DFT results

compound; system; theory; remark; result
amorphous SiO2 with 4.1 OH per nm²; "reaction [C2H3O2]* + AlMe2(OiPr) → Me* + [C2H3O2]AlMe(OiPr) (AlMe2(OiPr) = isopropoxodimethylaluminium) at a full inhibitor layer of acetic acid (bound by AcOH + OH* → C2H3O2* + H2O; 3.4 per nm²), less one molecule per cell,, 1.45 nm² cell"; r2SCAN+rVV10; "an unconfirmed saddle; one patch of a glass that a learned potential made; the slab has a lower form"; "net Bader charge of the reacting Si atom at the TS 3.28 e; net Bader charge of the reacting O atom at the TS -1.42 e; net Bader charge of the reacting Al atom at the TS 2.48 e; net Bader charge of the reacting C atom at the TS -0.71 e"
(2×2)-O/Ru(0001) (0.25 ML, hcp hollow); "surface Ru atom (bonded to H, O and 9 Ru; 1.1 Å below the adsorbate-free surface's top heavy atom; one of 2 alike) beside reacted HI (split into I (on Ru) and H (on Ru)), coverage 0.99 × 10¹⁴ cm⁻²"; PBEsol ΔSCF on r2SCAN+rVV10 geometries; "its lab check passed, but had no case like this; other products may be lower"; "Ru 3d5/2 binding energy (referenced to the Fermi level, calibrated to one measured line) 280.06 eV; ΔEB(Ru 3d5/2) relative to the substrate line 0.07 eV"
amorphous oxide with a metal composition of In:Ga:Zn = 1:3:2; "O atom (neighbours Ga at 1.87 Å (which has 5 O), Ga at 1.90 Å (4 O), Zn at 1.98 Å (4 O); 3.96 Å from the defect) at an O vacancy (charge +2; the missing O was bonded to 1 In, 1 Ga and 1 Zn; nearest metals In at 2.2 Å, Ga at 2.5 Å, Zn at 2.7 Å, Zn at 3.0 Å and Ga at 3.8 Å)"; HSE06 ΔSCF on r2SCAN geometries; "not checked against measurements; a learned potential made the glass; includes a lasting rearrangement of the glass; without the cell's charged background, about 0.2 eV higher per unit of positive charge"; O 1s core-level binding energy shift relative to the O average in the defect-free film 0.25 eV
NiAl (CsCl structure) Σ3 (112)[1-10] STGB containing interstitial H; solute coverage of 1.24 nm⁻²; PBEsol + Landauer transport; the same calculation in r2SCAN missed its lab check on pure metals' clean boundaries; "increase in resistance-area product over the clean boundary 0.010 fΩ m²; AR 0.290 fΩ m²; R̄ 23.4 %; specific Landauer conductance (per unit area) 0.8055 ×10¹⁵ S/m²"
non-polar Pbcn phase of HfO2 with 3.12% of the cations replaced by Ce; unstressed, disorder represented by a single Hf31CeO64 quasirandom cell; GGA-PBEsol; not checked against measurements; total energy relative to the ferroelectric orthorhombic phase (Pca21) 63.1 meV per formula unit
the aqueous cleavage of the Y-O bond of YCl2(H2O)-OY(OH)2(H2O) (a cluster model of Y2O3) by OH⁻; 3 further explicit waters, etchant at 1 mol/L, hydrolysis; LC-ωPBE-D3(BJ)/SMD//B3LYP-D4; "this method missed its lab check; in ωB97M-V/SMD it lies below a neighboring minimum, so is no barrier from that side; includes the metal's uptake of water; the metal may hold too few waters; forms with a further bridge, which can be much lower, were left out"; activation free energy ΔG‡ for breaking the Y-O bond at 25 °C (referenced to infinitely separated reactants) -34.4 kJ/mol
gaseous GeEt3Cl; name: chlorotriethylgermane; binary-encounter-Bethe (BEB) theory on Hartree-Fock orbitals with an ωB97M-V threshold; not checked against measurements; "rate coefficient for ionization by electron impact (Maxwell–Boltzmann distribution, k_BT_e = 2 eV) 4.7e-16 m³/s; rate coefficient for ionization by electron impact (Maxwell–Boltzmann distribution, k_BT_e = 3 eV) 4.1e-15 m³/s; rate coefficient for ionization by electron impact (Maxwell–Boltzmann distribution, k_BT_e = 5 eV) 2.8e-14 m³/s; rate coefficient for ionization by electron impact (Maxwell–Boltzmann distribution, k_BT_e = 10 eV) 1.6e-13 m³/s"
Ni_Pd point defect in a free-standing Cairo-pentagonal PdSe2 monolayer; -; r2SCAN+rVV10; -; stable charge state at midgap Fermi level 0.00 e